DFT results

orthorhombic ordered AgSn$_{0.5}$Si$_{0.5}$Te$_2$ (Fmm2, #42), Cu$_\text{Sn}$, substitution level 1/4 / r2SCAN (remark: doubtful) / substitution energy 0.45 eV
trigonal Pb$_2$SnSeTe$_2$ (11$\bar{2}$0) surface (P3m1, #156), 4.4 Å thick / PBEsol / surface energy 0.26 J/m2
MgCu2SiSSe3 (Cm) / r2SCAN / formation energy -0.69 eV/atom
rhombohedral RhAl$_3$S$_6$ (R$\bar{3}$, #148) / r2SCAN / formation energy -1.03 eV/atom
triclinic In$_4$AlBP$_4$As$_2$ (P1, #1) / PET-OMat-S (machine-learned potential) / longitudinal speed of sound in a polycrystal 4.990 km/s / transverse speed of sound in a polycrystal 2.813 km/s / elastic Debye temperature 326.5 K
Sc3RhGaAl2Ge2 (Amm2) / SevenNet-0 (machine-learned potential) / bulk modulus 93 GPa
Fe5Co4Ni (P4/m) / BLYP / density of states within about 0.4 eV of the Fermi level 0.970 states/eV per atom / spin polarisation near the Fermi level -69.93 % / largest spin moment on one atom 2.743 μB
CsCl-type FeSi (110) surface, 13.5 Å thick / HSE06 (remark: doubtful: it includes the strain energy of another functional's geometry) / surface energy 2.14 J/m2
hexagonal VCu$_2$ (P6/mmm, #191) / MACE-MPA-0 (machine-learned potential) / bulk modulus 148 GPa
tetragonal NbV$_5$W$_4$ (P4/mmm, #123) / PBEsol / volume 14.4 Å³/atom
trigonal Ba$_2$CaS$_3$ (P$\bar{3}$m1, #164) / B3LYP / calculated widest gap near the Fermi level 3.508 eV / calculated gap between filled and empty levels 3.508 eV
orthorhombic CaZrO3 (Pnma), Au substituting for Zr, 1 in 8 / HSE06 / lattice constant a 5.774 Å / lattice constant b 7.956 Å / lattice constant c 5.567 Å / mean distance from the doped site to its 6 nearest neighbours 2.086 Å / change in volume per atom -0.463 %
Zr3S3Se2Te (P3m1), Sb substituting for Zr (next to 6 S), 1 in 12 / r2SCAN+D3(BJ) / substitution energy 4.75 eV
tetragonal Ti$_6$RhCu (100) surface (I4/mmm, #139), 10.6 Å thick / HISS (remark: doubtful: it includes the strain energy of another functional's geometry) / surface energy 2.01 J/m2
chalcopyrite AgAlS$_2$, Sn$_\text{Ag}$, substitution level 1/8 / PBEsol / substitution energy 2.05 eV
AlSiTe (R-3m) / LDA+SOC / volume 26.0 Å³/atom